Computed values

Ba3LaMn2O8 (Amm2)
functional: PBE+U
enthalpy of formation: -2.83 eV per atom